crystal & space group & case & functional & computed band gap [eV] \\
\hline
FeNbGe2 & #129 & (100) surface plane, 5.4-Å-thick slab & GGA-PBEsol & 0.0 \\
Ca3NiIn3Ge2 & P-62m & (10-10) surface, 12.6 Å film & r²SCAN & 0.0 \\